Computed values

Task: estimate the PET-OMat-S (machine-learned potential) result for Ba2 Co3 Mn1 Sb4 in C222.
Answer: G_H 25.43 GPa, modulus of elasticity (Hill average) 63.00 GPa, largest normal-mode wavenumber at the simulation cell's Brillouin-zone center 247.6 1/cm, mixing energy relative to BaCo₂Sb₂ and BaMn₂Sb₂ in the I4/mmm structure 9.283 meV/atom, ν (Hill average) 0.239 and longitudinal sound speed in the polycrystalline material 3.239 km s⁻¹

Q: What does DFT (PBEsol) give for O2 Sr1 Te1 Zr1 in P4mm?
A: The G_H is 33.11 GPa, the modulus of elasticity (Hill average) is 88.28 GPa, the c11 is 178.7 GPa, the c12 is 52.59 GPa and the c13 is 66.37 GPa.

Task: estimate the PET-OMat-S (machine-learned potential) result for Ge2 La1 Ru2 Si4 Y1 in Amm2.
Answer: G_H 46.44 GPa, modulus of elasticity (Hill average) 121.7 GPa, largest normal-mode wavenumber at the simulation cell's Brillouin-zone center 422.1 1/cm, mixing energy relative to LaRuGeSi₂ and YRuGeSi₂ in the I4mm structure 5.429 meV/atom, ν (Hill average) 0.311 and longitudinal sound speed in the polycrystalline material 5.224 km s⁻¹

Task: estimate the PET-OMat-S (machine-learned potential) result for Ca6 S8 Ti1 in Fm3̄m.
Answer: G_H 33.97 GPa, modulus of elasticity (Hill average) 83.59 GPa, c11 108.9 GPa, c12 23.09 GPa, c44 29.04 GPa and ν (Hill average) 0.231